crystal & symmetry & system & functional & result & measured \\
\hline
GaAl$_{2}$Sb$_{3}$ & No. 156 & at 4 GPa & PBEsol & lowest optical-branch frequency at the BZ center (negative for an imaginary mode) 38.28 cm⁻¹; κ$_{l}$,avg (300 K) 24.73 W/mK; κ$_{lat}$ ⊥ c at 300 K 25.04 W/mK; c-axis component of the lattice thermal conductivity tensor at 300 K 24.12 W/mK; average lattice thermal conductivity of the isotopically pure crystal at 300 K 25.28 W/mK & - \\
AsSeCl & No. 186 & - & rev-vdW-DF2 & bulk modulus B$_{0}$ 29 GPa & - \\
In$_{4}$AlPAs$_{4}$ & No. 160 & -3% uniaxial strain along [11-20] & r2SCAN & average volume per atom 26 Å3/atom & - \\
zinc selenide & - & +2% biaxial strain in the (110) plane & revPBE0 & calculated lowest direct bandgap 2.918 eV & unstrained ZnSe (F-43m): band gap 2.6 eV (0 K) \\